Computed values

Task: estimate the r²SCAN+rVV10 result for the Mn-Co-Pd-Ni compound MnCoPdNi in #47.
Answer: density of states N(E) averaged over approximately E_F ± 0.4 eV 0.618 states/eV per atom, spin polarization P close to the Fermi level -47.94 % and largest single-site spin moment (m_max) 3.706 Bohr magnetons

Task: estimate the WC result for As₂BiCo₂Pd₂Sb in #25 (2:2 superlattice) (remark: doubtful: it includes the strain energy of another functional's geometry).
Answer: heat of formation -0.16 eV atom⁻¹

Task: estimate the PBE result for CoGe₂NiPd₂Si₂ in #6 (1:1 superlattice).
Answer: density of states N(E) averaged over approximately E_F ± 0.4 eV 0.312 states/eV per atom

Task: estimate the PET-OMAD-S+D3(BJ) (machine-learned potential) result for Cd₃SSe₂TeZn in #6 (3:3 superlattice) (remark: doubtful: the cells may differ in a second way, such as a distortion that only some of them made, so their differences needn't come from the stated change).
Answer: heat of formation -0.48 eV atom⁻¹

Task: estimate the rev-vdW-DF2 result for a sheet of PbSb2Te4 (two layers, parallel, Te over a deeper Te).
Answer: E_vac − E_VBM 4.95 eV

Task: estimate the PET-OMAD-S (machine-learned potential) result for CuPt-ordered Ga2AsSb in R3m.
Answer: heat of formation -0.19 eV atom⁻¹

Q: What does PET-OMat-S (machine-learned potential) give for TaTiNb2C2 in P3m1 (1 + 1 superlattice)?
A: The heat of formation is -0.57 eV atom⁻¹.

Task: estimate the PBEsol result for the Fe-Co-Pd compound FeCoPd in #156.
Answer: atomic volume 12.3 Å³/atom

Q: What does r²SCAN+rVV10 give for the Co-Ni-Pd compound Co₆NiPd in #31 (2:2 superlattice)?
A: The net magnetic moment μ is 1.49 μB per atom.

Q: What does PBE give for Mg4S2SeTe in Pm?
A: The mean Mg–neighbor distance (4 nearest neighbors) is 2.588 angstrom.

Q: What does PBEsol give for the Co-Ni-Pt-Cu compound Co₄NiPtCu₂ in #10 (1:1 superlattice)?
A: The heat of formation is 0.10 eV atom⁻¹.

Q: What does PBE+D3(BJ) give for a freestanding sheet of CdCl₂ (cadmium chloride) (double layer, interlayer rotation 180°, Cl–Cl eclipsed across the interface)?
A: The length of lattice vector a is 3.831 angstrom, the average nearest-neighbour interatomic distance is 2.650 angstrom, the geometric thickness (center to center of the outermost atoms) is 9.459 angstrom and the center-to-center interlayer distance is 6.539 angstrom.